{"compound": "ordered ZnS0.5Se0.5", "space_group": "Cm", "method": "rev-vdW-DF2", "average volume per atom [Å^3/atom]": 21.7}
{"compound": "Nb5Pd intermetallic", "space_group": "Cmmm", "system": "+2% isotropic strain within the (010) plane", "method": "r2SCAN+D3(BJ)", "average volume per atom [Å^3/atom]": 17.5}
{"compound": "Sc3Ni2Zn intermetallic", "space_group": "P4/mmm", "method": "AM05", "average volume per atom [Å^3/atom]": 16.2}
{"compound": "ordered Sr0.5Ca0.5O2", "space_group": "P2/c", "method": "hybrid DFT (HSE06)", "average volume per atom [Å^3/atom]": 13.9}
{"compound": "SnGe2C", "space_group": "R3m", "system": "+2% isotropic strain within the (0001) plane", "method": "DFT (PBEsol)", "average volume per atom [Å^3/atom]": 19.9}
{"compound": "ZrZnGa2 intermetallic", "space_group": "P4/mmm", "system": "at 1.5 gigapascals", "method": "SevenNet-0 (machine-learned potential)", "average volume per atom [Å^3/atom]": 16.8}
{"compound": "pyroxene-type GaBiO3", "method": "DFT (r2SCAN)", "average volume per atom [Å^3/atom]": 13.9}
{"compound": "CaIr2Al3", "space_group": "P4/mmm", "method": "DFT-LDA", "average volume per atom [Å^3/atom]": 15.9}